{"formula": "Mg3CdTe4", "sg": "P-43m", "case": "interstitial W, an ordered alloy", "xc": "r2SCAN+rVV10", "remark": "this charge state isn't settled", "distance from the W atom to its nearest neighbour, Cd (charge +2) [Å]": 2.90, "distance from the W atom to its nearest neighbour, Cd (charge +1) [Å]": 2.86}